First-principles data

Ru(0001), with a quarter layer of O in hcp hollows (2×2), C atom (bonded to 3 H and Si; one of 3 alike) of intact adsorbed SiMe3F, coverage 0.99 per nm² | RPBE ΔSCF on r2SCAN+rVV10 geometries (remark: its lab check passed, but had no case like this; the hole is probably overscreened in this small cell) | C 1s XPS peak position on a Fermi-referenced binding-energy scale calibrated with one measured line 284.48 eV
Al2O3(0001) (α phase, clean surface), C atom (bonded to 3 C and Ru; one of 2 alike) of intact adsorbed Ru(EtCp)2, θ = 0.73 nm⁻² | PBEsol ΔSCF on r2SCAN+rVV10 geometries (remark: its lab check passed, but had no case like this) | E_B(C 1s) (adsorbate-free surface E_vac = 0, calibrated to one experimental line) 290.49 eV
OH-terminated α-cristobalite SiO2(101) bearing 4.9 single Si–OH groups per square nanometer, C atom (in C2H5Cl3Mo; bonded to 2 H, C and Mo) of the adsorbed product of the step O-MoCl4* + BEt3 → O-MoEtCl3* + BEt2Cl (earlier: MoCl5 binds at O-H and loses Cl as HCl), θ = 0.61 nm⁻² | PBEsol ΔSCF on r2SCAN+rVV10 geometries (remark: its lab check passed, but had no case like this; the product may have lower forms) | E_B(C 1s) (adsorbate-free surface E_vac = 0, calibrated to one experimental line) 289.89 eV
bare W(110), C atom (bonded to 3 H and C) of intact adsorbed HexSH, coverage 0.88 per nm² | r2SCAN ΔSCF on r2SCAN+rVV10 geometries (remark: its lab check passed, but had no case like this; at best metastable, as a reacted form is lower) | C 1s XPS peak position on a Fermi-referenced binding-energy scale calibrated with one measured line 284.47 eV
bare (001) surface of monoclinic HfO2, C atom (in C2H5S; bonded to 2 H, C and S) of reacted EtSH (split into C2H5S (on Hf) and H (on O)), θ = 0.95 nm⁻² | HSE06 ΔSCF on r2SCAN+rVV10 geometries (remark: its lab check passed, but had no case like this; the surface is metastable, as it has a lower form; other products may be lower) | E_B(C 1s) (adsorbate-free surface E_vac = 0, calibrated to one experimental line) 290.44 eV
pristine Mo(110), C atom (bonded to 3 H and C) of intact adsorbed EtI, θ = 0.89 nm⁻² | r2SCAN ΔSCF on r2SCAN+rVV10 geometries (remark: its lab check passed, but had no case like this; at best metastable, as a reacted form is lower) | C 1s XPS peak position on a Fermi-referenced binding-energy scale calibrated with one measured line 284.69 eV
Si(100)-(2×1), with one OH and one H on each dimer, and every OH on the same side of the row, C atom (in a molecule with no bond to the surface; bonded to 3 H and O) of intact adsorbed MeOH, coverage 0.85 per nm² | r2SCAN ΔSCF on r2SCAN+rVV10 geometries | E_B(C 1s) (adsorbate-free surface E_vac = 0, calibrated to one experimental line) 290.87 eV
hydroxylated β-Ga2O3(010) surface with 5.8 terminal and 5.8 bridging OH groups per nm², C atom (in C9H24HfN3; bonded to 3 H and N; one of 3 alike) of the adsorbed product of the step O-H* + Hf(NEtMe)4 → O-Hf(NEtMe)3* + HNEtMe, θ = 0.73 nm⁻² | HSE06 ΔSCF on r2SCAN+rVV10 geometries (remark: its lab check passed, but had no case like this; the product may have lower forms) | E_B(C 1s) (adsorbate-free surface E_vac = 0, calibrated to one experimental line) 289.79 eV